First-principles data

formula & space group & case & theory & remark & EA [eV] \\
\hline
InGaAl2Sb4(0 1 0) & Cm, No. 8 & 4.4 Å film & r2SCAN meta-GGA & - & 3.72 \\
3R-WS$_2$ & R3m & two-dimensional structure, 2 layers & r2SCAN+D3(BJ) & doubtful & 4.02 \\